HfPd14Al intermetallic (P4/mmm), neutral Pd monovacancy (V_Pd) (site 2 of 5), simulation box of 32 atoms by r²SCAN => mean density of states in a window of roughly ±0.4 eV centred on E_F 0.930 states/eV per atom
Sr2PtPd3Ga4 intermetallic (P-4m2), Pb on the Ga site (Pb_Ga) (site 1 of 3), 1-in-16 replacement by r²SCAN => mean density of states in a window of roughly ±0.4 eV centred on E_F 0.473 states/eV per atom
VCr3 intermetallic (P4/mmm), neutral Cr monovacancy (v_Cr) (next to 8 Cr), simulation box of 32 atoms by rVV10 => mean density of states in a window of roughly ±0.4 eV centred on E_F 0.827 states/eV per atom
Zr3Pd4 intermetallic (R-3), In on the Pd site (In_Pd) (site 2 of 3), 1-in-16 replacement by r2SCAN+rVV10 => mean density of states in a window of roughly ±0.4 eV centred on E_F 0.747 states/eV per atom
Ni5AgIn9 intermetallic (P31m), neutral In-on-Ni antisite (In_Ni) (next to 8 In and 3 Ni), simulation box of 30 atoms by HSE06 => mean density of states in a window of roughly ±0.4 eV centred on E_F 0.200 states/eV per atom
Ti4CdCu intermetallic (Pmmn) by r²SCAN => mean density of states in a window of roughly ±0.4 eV centred on E_F 0.734 states/eV per atom
Ti8CO4 (P-4m2) by r²SCAN => mean density of states in a window of roughly ±0.4 eV centred on E_F 0.629 states/eV per atom
Zr2Nb3Fe intermetallic (R-3m) by r²SCAN => mean density of states in a window of roughly ±0.4 eV centred on E_F 0.859 states/eV per atom